* Li2SbNbO6 (R-3), +1.5% uniaxial strain along [0001]: DFT-PBE (remark: without LO-TO splitting) highest zone-center phonon frequency 771 cm-1
* Sc₂InAl₂N₅ (Imm2, no. 44), ordered Imm2 structure with 68% unlike-atom pairs: DFT-PBE (remark: doubtful: it includes the strain energy of another functional's geometry) energy relative to the Imm2 order with 37% unlike pairs 33.94 meV/atom
* SnSiO4 (Pmn21), on the lattice of GeSiO4: DFT-PBE mean distance to the nearest neighbour 1.812 Å, mean distance from the Sn site to its 6 nearest neighbours 1.972 Å
* wurtzite SiGe (P63mc): GW (G0W0@LDA) calculated smallest direct gap 0.853 eV
* GaAl₂N₃ (P6₃mc, no. 186): r2SCAN+rVV10 (remark: doubtful: it includes the strain energy of another functional's geometry) formation energy -1.4 eV/atom
* HgAsSe₂ (R3̄m, no. 166): DFT-PBE elastic constant C44 -10.13 GPa
* BaSrTi₂O₆ (P4/mmm, no. 123), uniaxially strained by -2.4% along [110]: DFT-PBEsol (remark: doubtful) hole mass (harmonic mean over directions) 1.128 m_e
* ReCoP (Pnma, no. 62), shear strain of +3.38% between the [010] and [100] directions: DFT-PBE mean distance to the nearest neighbour 2.223 Å, shortest distance from P to its first shell of neighbours 2.167 Å, longest distance from P to its first shell of neighbours 2.710 Å
* Sr₂CeWS₆ (P4/mmm, no. 123): DFT-PBEsol lattice constant a 4.962 Å, lattice constant c 9.921 Å, density 4.701 g/cm³, mean distance to the nearest neighbour 2.634 Å, shortest distance from W to its first shell of neighbours 2.349 Å, longest distance from W to its first shell of neighbours 2.481 Å
* alpha′-CoFe: DFT-PBE (remark: doubtful: the cells may differ in a second way, such as a distortion that only some of them made, so their differences needn't come from the stated change) density 8.275 g/cm³, mean distance to the nearest neighbour 2.464 Å; vs experiment: density = 8.23 g/cm³ (wairauite, calculated from X-ray cell)
* Al2SeS, sheet: PBE+D3 electron affinity 3.9 eV
* BeGeAs₂ (R3m, no. 160): DFT-PBEsol volume 20 Å³/atom